First-principles data

Within RPBE//rev-vdW-DF2, the reaction Ru(Me-amd)2(CO)2(g) → Ru(s) + 2 CH3CHNCH3(g) + CH2NH(g) + HCN(g) + 2 CO(g) (Me-amd: N,N'-dimethylacetamidinate) (remark: this method missed its lab check, putting depositions too far uphill) is found to have an electronic energy of reaction of 3.46 eV, a Gibbs free energy of reaction at 200 °C and 1 bar partial pressure of each gas of -0.62 eV, a Gibbs free energy of reaction at 300 °C and 1 bar partial pressure of each gas of -1.37 eV and a Gibbs free energy of reaction at 400 °C and 1 bar partial pressure of each gas of -2.12 eV.